First-principles data

Q: What does r²SCAN with a full core hole give for an O atom (neighbours Zn at 1.91 Å (which has 4 O), Zn at 1.94 Å (4 O), In at 2.13 Å (6 O)) in amorphous In-Zn oxide (In:Zn = 2:1) (defect-free, quenched sample 3, rearranged to a lower form, 1 eV broadening, energy scale calibrated to ZnO's measured peak) (remark: not checked against measurements; a learned potential made the glass)?
A: The σ$_{peak}$ (O K-edge absorption, 1st of 2 peaks) is 1.01 Mb and the σ$_{peak}$ (O K-edge, 2nd of 2 peaks) is 0.66 Mb.

Q: What does HSE06 on r²SCAN geometries give for a Ga atom (bonded to 4 O at 1.83 to 1.87 Å) (the higher in coupling of 2 such) in a-Ga-Zn-O (cation ratio Ga:Zn = 5:1) (quenched, defect-free, sample ID 8) (remark: such values missed their lab check; a learned potential made the glass)?
A: The C_Q (e²qQ/h) of ⁷¹Ga is 20.1 MHz.

Q: What does r²SCAN+rVV10 give for a T-phase (P42/nmc) HfO$_2$ (101) film with 6 layers of metal ions and vacuum on both sides (indices based on a 3.6 × 3.6 × 5.2 Å unit cell, no adsorbates, 1 Ba_Hf + 1 V_O per 45 Å² cell, dopants at the slab center) (remark: not checked against measurements; includes the doped film's leaving its phase)?
A: The shortest Ba–V_O distance is 1.87 Å.

Task: estimate the LAK on r²SCAN geometries result for a Ga atom (bonded to 4 O; to 5 O without the defect; 3.98 Å from the defect) at an O vacancy holding two H (charge 0; as two H on metals; the missing O was bonded to 2 In and 2 Ga; nearest metals Ga at 2.0 Å, Ga at 2.0 Å, In at 2.6 Å, In at 2.6 Å and Ga at 3.5 Å) in a-In-Ga-O (cation ratio In:Ga = 2:1) (remark: such values missed their lab check; a learned potential made the glass).
Answer: C_Q (e²qQ/h) of ⁷¹Ga 24.1 MHz

Q: What does HSE06 ΔSCF on r²SCAN geometries give for the O atom (of those within 4 Å) whose 1s level changes most at interstitial H (charge -1) in amorphous In-Ga-Zn oxide (In:Ga:Zn = 1:3:2) (remark: not checked against measurements; a learned potential made the glass; some sites aren't minima in HSE06; some sites include a lasting rearrangement of the glass; most sites probably have a lower form)?
A: The dispersion (1 s.d.) of oxygen 1s core-level shifts among 31 sites is 0.44 eV.

Task: estimate the r²SCAN+rVV10//rev-vdW-DF2 result for an adlayer of SiH on Rh(100) (1.16 nm² cell) (remark: a forced packing, past saturation).
Answer: average formation energy per adsorbate with respect to SiH$_4$ and H$_2$ gases, 14.6 adsorbates/nm² -1.90 eV

Q: What does HSE06 ΔSCF on r²SCAN+rVV10 geometries give for a C atom (bonded to 3 H and C; one of 10 alike) of intact adsorbed bis(N,N'-diisopropylacetamidinato)magnesium on α-cristobalite SiO2(101) with 4.9 single silanols per nm² (coverage 0.61 per nm²) (remark: its lab check passed, but had no case like this; at best metastable, as a reacted form is lower)?
A: The C 1s BE (vs. E$_{vac}$ of the adsorbate-free surface, one-point calibration to experiment) is 290.07 eV.

Task: estimate the r²SCAN ΔSCF on r²SCAN+rVV10 geometries result for a surface Ir atom (bonded to 9 Ir, and to C of the adsorbate; 0.1 Å above the adsorbate-free surface's top heavy atom) beside the adsorbed product of the step OMe* → H2C=O* + H* (earlier: OMe is adsorbed alone) on clean (111) surface of iridium (areal coverage of 0.98 per square nanometer) (remark: the product may have lower forms).
Answer: Ir 4f7/2 core-level binding energy relative to E$_F$ (calibrated against one experimental peak) 60.45 eV, Ir 4f7/2 core-level shift with respect to the substrate line -0.36 eV, initial-state contribution to the Ir 4f7/2 core-level shift relative to the substrate peak -0.50 eV and screening component of the substrate-referenced iridium 4f7/2 binding-energy shift 0.14 eV

Task: estimate the binary-encounter-Bethe (BEB) theory on G0W0 levels//ωB97X-D3(BJ) result for gaseous RhH(OAc)2 (name: bis(acetato)hydridorhodium) (remark: not checked against measurements).
Answer: total EI cross section (70 eV) 22.1 Å², total EI cross section (100 eV) 22.2 Å², total EI cross section (200 eV) 18.6 Å², total EI cross section (500 eV) 11.4 Å² and total EI cross section (1000 eV) 7.05 Å²

Task: estimate the r²SCAN with HSE06 band edges result for a Se-for-O substitution in B-Nb$_2$O$_5$ (8f site, 2-fold Nb coordination, ⟨d⟩ = 1.94 Å) (remark: an unsure finite-size correction; a charge may not be stable).
Answer: E$_{ZPL}$ (hole capture, initial charge +5) 2.35 eV, lattice reorganization energy λ (h⁺ capture, initial q = +5) 1.89 eV, mean phonon energy ħω for hole capture at q = +5 41 meV, lower bound on the Huang–Rhys factor S for hole capture in charge state +5 46.1 and classical barrier for nonradiative hole capture in charge state +5 0.03 eV

Task: estimate the ωB97M-V//r²SCAN+rVV10 result for the etch reaction CaF2(s) + 2 CH3OH(g) → Ca(OCH3)2(g) + 2 HF(g) of CaF$_2$ (bulk) (Fm-3m) (remark: only r2SCAN+rVV10 has a lab check's verdict).
Answer: energy of the overall reaction per atom removed 5.91 eV

Task: estimate the rev-vdW-DF2 result for CH$_3$CHOH on the (110) surface of molybdenum precovered with 8.9 chlorine atoms per nm² (simulation cell of 1.12 nm² in the surface plane) (remark: the layer rearranges into a higher form than its reference, and a lower one may exist; an adsorbed state may be short-lived).
Answer: nearest surface Mo distance from adsorbate C 2.28 Å, nearest surface Mo distance from adsorbate O 2.19 Å, length of the longest C-H bond within the adsorbed species 1.11 Å, r(C–C) within the adsorbate 1.52 Å, carbon–oxygen bond length in the adsorbate 1.48 Å and oxygen–hydrogen bond length in the adsorbate 0.99 Å

Task: estimate the HSE06 result for a complex of a Ti-for-Hf substitution and N at an interstitial site in monoclinic HfO$_2$ (P2$_1$/c) (spin-polarized, total moment 0 μB at charge state +1 and 1 μB at charge state 0, not the lowest-energy structure but a metastable one at charge state +1) (remark: one charge is never the lowest (negative U); the host also self-traps holes; such barriers missed their lab check, and real ones can be far lower).
Answer: classical hole capture barrier at charge 0 from the configuration coordinate diagram 0.06 eV and Marcus-theory energy barrier to hole capture, initial charge 0 0.04 eV

Task: estimate the r²SCAN+rVV10 on rescaled r²SCAN geometries result for Cl at an interstitial site in hexagonal VN (P$\bar{6}$m2) (kick-out configuration with Cl on the N site, in equilibrium with 1 bar HCl and 1 bar H$_2$, provided no compound precipitates) (remark: not checked against measurements; the lowest interstitial has a host atom off its site, which may take a high barrier to reach; in the undisturbed crystal it would dissolve less, bind to vacancies much more strongly and perhaps move faster; the small cell strains the interstitial, raising its energy).
Answer: log₁₀ c$_{eq}$ (dissolved Cl atoms per host atom, T = 100 °C) -134.2, log₁₀ c$_{eq}$ (dissolved Cl atoms per host atom, T = 400 °C) -76.7 and log₁₀ c$_{eq}$ (dissolved Cl atoms per host atom, T = 800 °C) -50.0

Task: estimate the DD-r²SCAN result for a F-for-O substitution in sapphire (Al$_2$O$_3$) (spin state with total moment 0 μB for defect charge +1 and 1 μB for defect charge 0) (remark: one charge is never the lowest (negative U)).
Answer: E(1+/0) - E$_{VBM}$ 9.21 eV and E$_{CBM}$ - E(1+/0) 0.94 eV

Q: What does ωB97M-V/SMD//B3LYP-D4 with no outer waters give for aqueous [MoO(C2H6O7P2)(OH)(H2O)2] (distorted octahedral, doublet, ligand bound by 2 phosphoryl O, protonated at alcohol O and phosphoryl O ×2; ligand, in any protonation state: 1-hydroxyethane-1,1-diphosphonate)?
A: The lowest Mo–O_P Wiberg bond index is 0.33, the highest Wiberg bond order from Mo to the ligand's phosphoryl O is 0.59, the molybdenum–oxo Wiberg bond order (WBO) is 1.97, the WBI of the Mo–O(hydroxide) bond is 0.72, the minimum molybdenum–water Wiberg bond index is 0.32 and the highest WBI among the Mo–H2O bonds is 0.34.

Task: estimate the rev-vdW-DF2 result for splitting of chemisorbed AlCl2F into adsorbed AlCl2 and a fluorine adatom on Al-terminated NiAl(100) (remark: this method puts whole depositions too far uphill).
Answer: reaction energy relative to isolated adsorbed species, without coadsorbate interactions 0.13 eV

Q: What does r²SCAN+rVV10 give for CO on S's site in free-standing monolayer 1T-SnS2 (remark: a lower bound, as the guest's own compounds aren't counted; not checked against measurements)?
A: The neutral formation energy, Sn-rich, with C from graphite and O from O$_2$ gas is 0.18 eV and the neutral formation energy, S-rich, with C from graphite and O from O$_2$ gas is 0.87 eV.

Q: What does HSE06 on r²SCAN geometries give for an In atom (bonded to 6 O; 3.46 Å from the defect) at interstitial H (charge -1; as H on metal; nearest metals In at 1.9 Å, Zn at 2.0 Å, In at 2.2 Å, In at 3.0 Å and In at 3.4 Å) in a-In-Zn-O (cation ratio In:Zn = 1:1) (remark: such values missed their lab check, which had only other elements; a learned potential made the glass; usually not the lowest form at this charge; includes a lasting rearrangement of the glass)?
A: The ¹¹⁵In nuclear quadrupole coupling constant (C_Q) is -112 MHz.

Q: What does PBEsol on HSE06 geometries give for Os on Si's site in 4H-SiC (P63mc) (4H polytype, charge +1, spin 1/2, on the quasi-cubic site of Si, about Cs symmetry, nucleus: C with 4 Si at 1.87 to 1.89 Å, 4.38 Å from the atom with the most spin, mean of 2 alike)?
A: The isotropic HFCC for ¹³C is 1.87 MHz, the anisotropic ¹³C HFC A$_{aniso}$ (A∥ = A$_{iso}$ + 2A_aniso) is 1.06 MHz and the spin-up minus spin-down electron count in the atom's Voronoi cell is 0.009 electrons.

Task: estimate the optB86b-vdW on r²SCAN geometries result for Ru solute in orthorhombic Ni$_2$Si (Pnma) (chemical potentials bounded by the elemental phases or spontaneous vacancy formation, competing compounds not considered) (remark: not checked against measurements).
Answer: activation energy for interstitial diffusion at equilibrium under Ni-rich conditions, referenced to the most stable site 4.62 eV and activation energy for interstitial diffusion at equilibrium under Si-rich conditions, referenced to the most stable site 5.43 eV

Q: What does RPBE give for Sb substituting for Si at the metastable form of the coincidence interface of tetragonal MoSi$_2$(110) with O-terminated α-quartz SiO$_2$(0001) (area per solute 1.59 nm², supercell with 9:7 surface cells, rotation angle 19°, in-plane strains in SiO$_2$ of 4.4% and 4%) (remark: not checked against measurements; an idealized interface, with no sites tried inside the SiO2; the partner has distorted; the clean interface may be only metastable; the solute relaxes over 1 Å off that site)?
A: The energy of the solute at its most stable segregation site minus that on a substitutional site in bulk MoSi$_2$ is -1.66 eV.

Task: estimate the B3LYP-D4/C-PCM result for the second activated complex in the rupture of the Si–N bond of Si(NH$_2$)$_3$–NH$_2$ (a cluster mimicking silicon nitride) by OH⁻ in aqueous medium (6 further explicit waters, etchant at 1 mol/L, associative path; at this point: H transfer).
Answer: Si–N_LG distance (LG: leaving group) 1.772 Å and absolute value of the imaginary frequency 945 1/cm

Task: estimate the LDA result for Zn-doped rock-salt CaO (8 Zn replacing Ca in 16 formula units) (single-domain crystal at 0 K modeled by one zero-stress SQS, strain held fixed, space group P1, pseudocubic lattice constants a ≤ b ≤ c) (remark: the same calculation in r2SCAN+rVV10 missed its lab check).
Answer: smallest eigenvalue of the static dielectric tensor 19.2, second-largest principal static dielectric constant 20.2 and largest eigenvalue of the static dielectric tensor 24.4

Task: estimate the HSE06 on r²SCAN geometries result for an O atom (bonded to 1 In, 1 Ga and 2 Zn; 2.81 Å from the defect) at an O vacancy (charge +2; the missing O was bonded to 2 In and 1 Zn; nearest metals In at 2.3 Å, In at 2.5 Å, Zn at 2.8 Å, Ga at 2.9 Å and Ga at 3.0 Å) in non-crystalline In–Ga–Zn oxide with [In]:[Ga]:[Zn] = 2:1:3 (remark: such values missed their lab check; a learned potential made the glass).
Answer: nuclear quadrupole coupling constant C_Q of ¹⁷O -2.88 MHz

Q: What does HSE06 give for N on O's site next to a vacancy of O in MgO (Fm-3m) (charge +2, spin 1/2, about C2 symmetry, nucleus: N with 6 Mg at 2.07 to 2.22 Å, part of the defect and with the most spin)?
A: The isotropic hyperfine parameter A$_{iso}$ of ¹⁴N is 12.4 MHz, the ¹⁴N anisotropic hyperfine constant b (A∥ = a + 2b) is 35.8 MHz, the C$_Q$(¹⁴N) is 6.45 MHz, the asymmetry of the EFG tensor is 0.23, the spin-up minus spin-down electron count in the atom's Voronoi cell is 0.798 electrons and the spin-up minus spin-down s occupation in the atom's PAW sphere is 0.015 electrons.

Task: estimate the HSE06 result for Sc on Hf's site next to Ti on Hf's site in HfZrO4 (Pc) (polar orthorhombic phase, Hf and Zr in alternate (001) planes, charge 0, spin 1/2, about C1 symmetry, nucleus: O with 1 Ti at 1.86 Å, 1 Zr at 2.26 Å and 1 Hf at 2.41 Å, 2.4 Å from the atom with the most spin) (remark: a lower, rearranged state exists; the sign means little, as η is near 1).
Answer: ¹⁷O quadrupolar coupling constant C$_Q$ 2.62 MHz and asymmetry of the EFG tensor 0.99

Q: What does rev-vdW-DF2 give for an ordered monolayer of the thiol C6H6S (R-SH → RS* + ½ H2, R = phenyl) on bare Ta(110) (3.72 molecules per nm², 2 per cell) (remark: a ring has leant over, and binds through its carbons; a packing with broken molecules is lower, so the layer may not last)?
A: The average number of bonds between adsorbate and surface, N$_b$ is 9 per molecule.

Q: What does PBEsol give for an isolated Sb adatom at the A-type step (square microfacet) of Cu(111)?
A: The E$_{step}$ − E$_{terrace}$ (adatom at the lower step edge) is -0.963 eV.

Q: What does LAK ΔSCF on r²SCAN geometries give for a Zn atom (with a share of the trapped electrons; neighbours O at 1.95 and 1.96 Å; nearest metal In at 2.72 Å; 1.53 Å from the defect) at an O vacancy with one H 3.5 Å away (charge -1; as H on metal; the missing O was bonded to 1 In and 3 Zn; the metals nearest to the vacant site are Zn at 1.5 Å, Zn at 2.0 Å, Zn at 2.1 Å, In at 2.1 Å and In at 3.5 Å) in a-In-Zn-O (cation ratio In:Zn = 1:3) (remark: not checked against measurements; a learned potential made the glass; it may ionize in a larger cell; metals trap two of the electrons, and in HSE06 such forms are almost never as stable as charge +1; without the cell's charged background, about 0.2 eV higher per unit of positive charge)?
A: The Zn 2p binding energy relative to the average for zinc in the defect-free film is 0.19 eV.

Task: estimate the BEEF-vdW on rescaled rev-vdW-DF2 geometries result for subsurface fluorine occupying an interstitial position in Si-terminated PtSi(011) (b < a < c setting, least strongly bound F of an adlayer of 10.1 nm⁻² (8/cell), others kept on the surface, lowest-energy subsurface site ≤ 2.37 Å deep) (remark: the same calculation in rev-vdW-DF2 missed its lab check on pure metals; the layer reconstructs the surface, and other reconstructions may be lower; metastable, as a structure with a displaced host atom lies lower; reference state: metastable, as a structure with a displaced host atom lies lower).
Answer: relative energy vs. surface F 3.04 eV

Task: estimate the HSE06 ΔSCF on r²SCAN geometries result for an O atom (neighbours Ga at 1.85 Å (which has 4 O), In at 2.09 Å (5 O), In at 2.17 Å (5 O); 2.74 Å from the defect) at an O vacancy with one H 3.4 Å away (charge -1; as H on metal; the missing O was bonded to 2 In, 1 Ga and 1 Zn; the metals nearest to the vacant site are In at 1.5 Å, In at 1.8 Å, In at 2.6 Å, In at 2.8 Å and Ga at 3.4 Å) in non-crystalline In–Ga–Zn oxide with [In]:[Ga]:[Zn] = 2:3:1 (remark: not checked against measurements; a learned potential made the glass; metals trap two of the electrons, and in HSE06 such forms are almost never as stable as charge +1; without the cell's charged background, about 0.2 eV higher per unit of positive charge).
Answer: O 1s binding energy relative to the average for oxygen in the defect-free film 0.35 eV